Simulation summary

compound & symmetry & system & functional & remark & result \\
\hline
VMo₄Ge₃ & I4/mcm, No. 140 & - & HSE06 & - & electronic DOS in a window of about ±0.4 eV centered on the Fermi energy 0.434 states/eV per atom \\
TaMoN & P4/nmm, No. 129 & substitutional lithium impurity at the tantalum site, 1-in-8 replacement & PBEsol & - & electronic DOS in a window of about ±0.4 eV centered on the Fermi energy 0.348 states/eV per atom \\
MoCo₂Al & Fm3̄m, No. 225 & - & LDA & - & electronic DOS in a window of about ±0.4 eV centered on the Fermi energy 1.184 states/eV per atom; spin polarization near EF -13.72 %; largest local spin magnetic moment μ_spin 0.871 μB \\
ZrS & P4/nmm, No. 129 & - & HSE03 & - & electronic DOS in a window of about ±0.4 eV centered on the Fermi energy 0.539 states/eV per atom \\
ScNi₄As₂ & P4₂/mnm, No. 136 & - & LDA & - & electronic DOS in a window of about ±0.4 eV centered on the Fermi energy 0.735 states/eV per atom \\
Co5Ag3 & P3m1 & - & r²SCAN+SOC & - & electronic DOS in a window of about ±0.4 eV centered on the Fermi energy 0.727 states/eV per atom; largest local spin magnetic moment μ_spin 2.036 μB; magnitude of the largest atomic orbital magnetic moment 0.105 μB \\
Zr₃Nb₄N₇ & Cm, No. 8 & neutral zirconium vacancy defect (site 2 of 3), simulation box of 42 atoms & PBEsol & - & electronic DOS in a window of about ±0.4 eV centered on the Fermi energy 0.328 states/eV per atom \\
Y₂MnS₄ & Cmc2₁, No. 36 & - & PBEsol & not the ground state; doubtful: the moment doesn't fit the electron count, so bands are partly filled on this k-mesh & electronic DOS in a window of about ±0.4 eV centered on the Fermi energy 0.220 states/eV per atom; spin polarization near EF 81.20 %; largest local spin magnetic moment μ_spin 4.222 μB \\
L12 TiAl₃ & Pm3̄m, No. 221 & substitutional lead impurity at the titanium site, 6.25% Pb-doped & HSE12s & - & electronic DOS in a window of about ±0.4 eV centered on the Fermi energy 0.439 states/eV per atom \\
LiZr3 & I4/mmm & - & LDA & - & electronic DOS in a window of about ±0.4 eV centered on the Fermi energy 1.074 states/eV per atom \\
IrCuIn₄ & Fmmm, No. 69 & substitutional nickel impurity at the copper site, 1-in-4 replacement & r2SCAN & - & electronic DOS in a window of about ±0.4 eV centered on the Fermi energy 0.463 states/eV per atom \\
cubic Laves phase YbFe₂ & Fd3̄m, No. 227 & - & r2SCAN & doubtful & electronic DOS in a window of about ±0.4 eV centered on the Fermi energy 2.383 states/eV per atom \\
CaSc2Zr3N6 & P-1 & - & vdW-DF2 & - & electronic DOS in a window of about ±0.4 eV centered on the Fermi energy 0.213 states/eV per atom \\
YCu₆Ge₂ & P4/mmm, No. 123 & neutral copper vacancy defect (14-fold site), simulation box of 36 atoms & HSE06 & - & electronic DOS in a window of about ±0.4 eV centered on the Fermi energy 0.263 states/eV per atom \\
Sr₂Zn₄In₃Ge & C222, No. 21 & - & r²SCAN+SOC & - & electronic DOS in a window of about ±0.4 eV centered on the Fermi energy 0.340 states/eV per atom \\
WVO₄ & Pbcn, No. 60 & - & WC & not the ground state & electronic DOS in a window of about ±0.4 eV centered on the Fermi energy 0.526 states/eV per atom; spin polarization near EF 11.32 %; largest local spin magnetic moment μ_spin 1.756 μB \\
Pd₅Sn₇ & I4mm, No. 107 & - & HLE17 & - & electronic DOS in a window of about ±0.4 eV centered on the Fermi energy 0.378 states/eV per atom \\
ordered PdIn₀.₇₅Al₀.₂₅ & R3, No. 146 & neutral palladium-on-aluminum antisite defect, simulation box of 32 atoms & PBEsol & - & electronic DOS in a window of about ±0.4 eV centered on the Fermi energy 0.386 states/eV per atom \\
Nb₃Au & Pm3̄n, No. 223 & substitutional zirconium impurity at the niobium site, 1-in-24 replacement & HSE12 & - & electronic DOS in a window of about ±0.4 eV centered on the Fermi energy 0.800 states/eV per atom \\
NbRu₂RhAl₂ & P4mm, No. 99 & substitutional silver impurity at the ruthenium site (14-fold site), 1-in-8 replacement & PBEsol & - & electronic DOS in a window of about ±0.4 eV centered on the Fermi energy 0.578 states/eV per atom \\
Mg₁₀Ag₁₂CdPb & C2/m, No. 12 & - & LDA & - & electronic DOS in a window of about ±0.4 eV centered on the Fermi energy 0.278 states/eV per atom \\
TiNb₄WC₄ & P1̄, No. 2 & substitutional hafnium impurity at the titanium site, 1-in-4 replacement & PBEsol & - & electronic DOS in a window of about ±0.4 eV centered on the Fermi energy 0.417 states/eV per atom \\
Co₂CuAl₃ & P4/mmm, No. 123 & substitutional manganese impurity at the copper site, 1-in-4 replacement & SCAN+rVV10 & - & electronic DOS in a window of about ±0.4 eV centered on the Fermi energy 0.408 states/eV per atom \\
Sr₂Ir₄InSb₃ & C222, No. 21 & substitutional tin impurity at the antimony site (4-fold site), 1-in-9 replacement & r2SCAN & - & electronic DOS in a window of about ±0.4 eV centered on the Fermi energy 0.542 states/eV per atom \\
Np₄SO₃ & Pm3̄m, No. 221 & substitutional tantalum impurity at the neptunium site (next to 4 O and 2 S), 25% Ta-doped & r2SCAN & doubtful & electronic DOS in a window of about ±0.4 eV centered on the Fermi energy 0.674 states/eV per atom; spin polarization near EF 44.12 % \\
PdGa4Al & I4/mcm & neutral Ga-on-Al antisite, 24-atom cell & HSE12 & doubtful & electronic DOS in a window of about ±0.4 eV centered on the Fermi energy 0.202 states/eV per atom \\
FePtCu₂ & I4̄m2, No. 119 & substitutional palladium impurity at the platinum site, 1-in-8 replacement & PBEsol & - & electronic DOS in a window of about ±0.4 eV centered on the Fermi energy 0.715 states/eV per atom; spin polarization near EF -57.40 %; net spin magnetic moment per cell 26.82 μB; largest local spin magnetic moment μ_spin 2.956 μB \\
HfPt₇ & C2/m, No. 12 & neutral nitrogen in an interstitial position, simulation box of 32 atoms & r²SCAN-L & - & electronic DOS in a window of about ±0.4 eV centered on the Fermi energy 0.857 states/eV per atom \\
La3Pd4Ge4 & C2/m & - & rev-vdW-DF2 & - & electronic DOS in a window of about ±0.4 eV centered on the Fermi energy 0.660 states/eV per atom \\
La₂Ni₃Ga₂ & P2₁/m, No. 11 & substitutional aluminum impurity at the gallium site, 1-in-8 replacement & LDA & - & electronic DOS in a window of about ±0.4 eV centered on the Fermi energy 0.679 states/eV per atom \\
Ta2W3S9Se & R3m & neutral W vacancy (site 2 of 3), 45-atom cell & r²SCAN+rVV10 & - & electronic DOS in a window of about ±0.4 eV centered on the Fermi energy 0.286 states/eV per atom \\
ScRh₂PtB & P4/mmm, No. 123 & - & HSE06 & - & electronic DOS in a window of about ±0.4 eV centered on the Fermi energy 0.068 states/eV per atom \\